According to DFT (PBEsol), LaMg2Si2 in I4/mmm has a phonon resistivity ρ_ph perpendicular to c at room temperature of 30.69 uOhm cm, a c-axis ρ_e-ph at room temperature of 9.714 uOhm cm, a λ of 0.359 and an electronic mean free path ℓ at room temperature of 8.426 nm.
According to DFT (r2SCAN), Ba2PtSi in R3m has a phonon resistivity ρ_ph perpendicular to c at room temperature of 56.62 uOhm cm, a c-axis ρ_e-ph at room temperature of 150.0 uOhm cm, a λ of 0.913 and an electronic mean free path ℓ at room temperature of 6.127 nm.
According to DFT (PBEsol), Ag2Al3La in P6/mmm (lattice parameters set to LaPd2Al3 values) has a phonon resistivity ρ_ph perpendicular to c at room temperature of 16.07 uOhm cm, a c-axis ρ_e-ph at room temperature of 16.81 uOhm cm, a λ of 0.279 and an electronic mean free path ℓ at room temperature of 12.78 nm.
At the DFT (PBEsol) level, Al10NbTi in P312 shows a phonon resistivity ρ_ph perpendicular to c at room temperature of 65.18 uOhm cm, a c-axis ρ_e-ph at room temperature of 64.25 uOhm cm, a λ of 0.667 and an electronic mean free path ℓ at room temperature of 2.761 nm.
At the DFT (r2SCAN) level, AuLa2Pt in R3m shows a phonon resistivity ρ_ph perpendicular to c at room temperature of 34.80 uOhm cm, a c-axis ρ_e-ph at room temperature of 44.60 uOhm cm, a λ of 0.316 and an electronic mean free path ℓ at room temperature of 6.861 nm.
At the DFT (r2SCAN) level, BHf2Se in R3m shows a phonon resistivity ρ_ph perpendicular to c at room temperature of 26.88 uOhm cm, a c-axis ρ_e-ph at room temperature of 105.4 uOhm cm, a λ of 0.411 and an electronic mean free path ℓ at room temperature of 4.962 nm.
According to DFT (r2SCAN), AuHfZn in P-6m2 has a phonon resistivity ρ_ph perpendicular to c at room temperature of 54.03 uOhm cm, a c-axis ρ_e-ph at room temperature of 25.20 uOhm cm, a λ of 0.987 and an electronic mean free path ℓ at room temperature of 3.251 nm.
According to DFT (r2SCAN), Ca2Ge2NiRh in P-4m2 has a phonon resistivity ρ_ph perpendicular to c at room temperature of 42.05 uOhm cm, a c-axis ρ_e-ph at room temperature of 62.51 uOhm cm, a λ of 0.547 and an electronic mean free path ℓ at room temperature of 3.418 nm.
According to DFT (r2SCAN), Al4RhZn in I4_1/amd has a phonon resistivity ρ_ph perpendicular to c at room temperature of 10.57 uOhm cm, a c-axis ρ_e-ph at room temperature of 10.42 uOhm cm, a λ of 0.414 and an electronic mean free path ℓ at room temperature of 10.72 nm.
At the DFT (r2SCAN) level, Pd2TaZn in P4/mmm shows a phonon resistivity ρ_ph perpendicular to c at room temperature of 12.28 uOhm cm, a c-axis ρ_e-ph at room temperature of 10.52 uOhm cm, a λ of 0.322 and an electronic mean free path ℓ at room temperature of 9.924 nm.
At the DFT (PBEsol) level, RhW4 in R-3m (lattice parameters set to Nb4Rh values) (remark: doubtful) shows a phonon resistivity ρ_ph perpendicular to c at room temperature of 103.2 uOhm cm, a c-axis ρ_e-ph at room temperature of 69.05 uOhm cm, a λ of 1.776 and an electronic mean free path ℓ at room temperature of 1.091 nm.
At the DFT (r2SCAN) level, CNNb2Ta2 in P3m1 shows a phonon resistivity ρ_ph perpendicular to c at room temperature of 22.50 uOhm cm, a c-axis ρ_e-ph at room temperature of 16.35 uOhm cm, a λ of 0.505 and an electronic mean free path ℓ at room temperature of 6.306 nm.
According to DFT (PBEsol), CNbTi in P4/nmm (remark: doubtful) has a phonon resistivity ρ_ph perpendicular to c at room temperature of 26.09 uOhm cm.
At the DFT (PBEsol) level, GeNi2PY in I4mm (lattice parameters set to YRu2GeP values) shows a phonon resistivity ρ_ph perpendicular to c at room temperature of 30.13 uOhm cm, a c-axis ρ_e-ph at room temperature of 14.66 uOhm cm, a λ of 0.420 and an electronic mean free path ℓ at room temperature of 6.084 nm.
At the DFT (PBEsol) level, ScAlSi in I41md (remark: doubtful) shows a phonon resistivity ρ_ph perpendicular to c at room temperature of 39.16 uOhm cm, a c-axis ρ_e-ph at room temperature of 37.57 uOhm cm, a λ of 0.160 and an electronic mean free path ℓ at room temperature of 13.63 nm.
At the DFT (r2SCAN) level, AgHfZn in P4/nmm shows a phonon resistivity ρ_ph perpendicular to c at room temperature of 25.81 uOhm cm, a c-axis ρ_e-ph at room temperature of 26.59 uOhm cm, a λ of 0.448 and an electronic mean free path ℓ at room temperature of 5.710 nm.